strontium chloride (SrCl2) (Pnnm), (0 1 0) slab, 10.0 Å film
functional: HSE06@PBE
electron affinity: 2.12 eV

AlBN2(0 1 0) surface (Cm), 4.0 Å film
functional: optB88-vdW
electron affinity: 3.93 eV